Simulation summary

Within DFT-LDA, a neutral calcium antisite on the zinc site (Ca_Zn) in ZnCa2O3 (space group No. 71) (30-atom simulation cell) is found to have a theoretical maximum bandgap in the neighbourhood of the Fermi energy of 3.012 eV and a theoretical E_LUMO − E_HOMO of 3.012 eV.

Within HSE06 hybrid DFT, a neutral Hf vacancy (site 1 of 2) in Hf4NbC5 (space group C2/m) (30-atom cell, from the pure elements) (remark: doubtful: it includes the strain energy of another functional's geometry) is found to have a defect formation enthalpy ΔHf of 10.48 eV.

MoW2Nb3 (space group No. 99) was studied in HSE12+SOC, where its theoretical electronic band gap equals 0.00 eV.

Within SOGGA, Pd4Pt4Si (space group Cm) is found to have a density of states within about 0.4 eV of the Fermi energy of 0.932 states/eV per atom.

GaCrB2O6 (space group No. 148) was studied in TASK, where its theoretical maximum bandgap in the neighbourhood of the Fermi energy equals 2.733 eV and its theoretical E_LUMO − E_HOMO equals 2.733 eV.

Within HSE06 hybrid DFT, a neutral W-on-Al antisite in Nb2WAlC2 (space group P63mc) (48-atom cell) is found to have a density of states within about 0.4 eV of the Fermi energy of 0.317 states/eV per atom.

Within r2SCAN meta-GGA, ordered Mg0.2Cd0.2Zn0.6Te (space group No. 8) is found to have a cell volume per atom of 30.8 Å^3/atom.

A neutral germanium antisite on the tellurium site (Ge_Te) (site 2 of 3) in Ge7S2Se2Te3 (space group No. 8) (56-atom cell, μi = μi(pure element)) was studied in DFT (PBEsol), where its defect formation enthalpy ΔHf equals 1.35 eV.

Within r²SCAN+rVV10, a neutral Br-on-I antisite in Mn2Cl2BrI (space group Cm) (24-atom cell, from the pure elements) is found to have a defect formation enthalpy ΔHf of -0.69 eV.

Within r2SCAN meta-GGA, a (0001)-oriented Al4Cu2Ag surface (space group No. 166) (15.3 Å thin film) is found to have an E_vac − EF of 3.97 eV.

Within PBEsol+SOC, a (0001)-oriented NpBr3 surface (space group No. 176) (8.7 Å thin film) (remark: doubtful: the gap is so narrow that the bands may be crossed or inverted) is found to have a theoretical electronic band gap of 0.10 eV.

a (100)-oriented ordered In0.5Ga0.5S0.5Se0.5 surface (space group No. 31) (5.8 Å thin film) was studied in DFT (PBEsol), where its theoretical min. direct gap equals 0.603 eV.

a (10-10)-oriented VCo surface (space group No. 194) (4.1 Å thin film) was studied in r2SCAN meta-GGA (remark: doubtful), where its density of states within about 0.2 eV of the Fermi energy equals 1.095 states/eV per atom, its spin polarization around the Fermi energy equals -21.72 % and its largest single-site spin moment (m_max) equals 1.682 Bohr magnetons.

Sn5Ge7 (space group No. 3) was studied in r2SCAN meta-GGA, where its lattice parameter a equals 6.052 Å, its b equals 6.067 Å and its lattice constant c equals 9.556 Å.

Within r2SCAN meta-GGA, C substituting for O in Sc3ZnO (space group P63/m) (1 in 6) is found to have a density of states within about 0.4 eV of the Fermi energy of 0.742 states/eV per atom.

TlSbTeO6 (space group No. 149) was studied in HSE06 hybrid DFT, where its theoretical min. direct gap equals 3.527 eV.